DFT results

reaction Rh(Cp)* + O* → Rh* + cyclo[CH(O)CHCHCHCH]* on Rh(211) / harmonic transition-state theory on rev-vdW-DF2 (remark: this method missed its lab check on barriers; an adsorbate's ring lies on the surface, and has nearly left its metal; the saddle is only one stage's, and another may be higher; a much lower path may exist; DFT didn't follow the whole path) / base-10 logarithm of the per-site forward rate constant in s⁻¹ at 200 °C and unit coverages: -11.0 / base-10 logarithm of the per-site forward rate constant in s⁻¹ at 300 °C and unit coverages: -6.8 / base-10 logarithm of the per-site forward rate constant in s⁻¹ at 400 °C and unit coverages: -3.8
reaction Ir(EtCp)(chd)* → Ir(EtCp)* + chd* on Ir(111) precovered with 5.6 NH per nm², 1.61 nm² cell, chd: 1,3-cyclohexadiene / harmonic transition-state theory on r²SCAN+rVV10//rev-vdW-DF2 (remark: the same calculation in rev-vdW-DF2 missed its lab check on clean surfaces' barriers; the layer rearranges into a lower form than its reference; the surface itself rearranges; counts from the reactant's rearranged layer; the top may be too high, as its layer is in a higher form than the reactant's; the search may have missed a lower arrangement of the layer; DFT didn't follow the whole path; may be too fast, as any rise to the separated fragments isn't counted) / base-10 logarithm of the forward reaction rate constant in s⁻¹ at 200 °C: -12.1 / base-10 logarithm of the forward reaction rate constant in s⁻¹ at 300 °C: -7.6 / base-10 logarithm of the forward reaction rate constant in s⁻¹ at 400 °C: -4.4
reaction Mo((CH3)3CN)2Cl2* + Al* → Mo((CH3)3CN)2Cl* + AlCl* on Mo(110) precovered with 14.3 Al per nm², in-plane cell area 1.75 nm² / harmonic transition-state theory on optB88-vdW//rev-vdW-DF2 (remark: the same calculation in rev-vdW-DF2 missed its lab check on clean surfaces' barriers; an adsorbed state may be short-lived; it may split as it lands; may be too fast, as any rise to the separated fragments isn't counted) / base-10 logarithm of the per-site forward rate constant in s⁻¹ at 200 °C and unit coverages: 9.2 / base-10 logarithm of the per-site forward rate constant in s⁻¹ at 300 °C and unit coverages: 9.9 / base-10 logarithm of the per-site forward rate constant in s⁻¹ at 400 °C and unit coverages: 10.4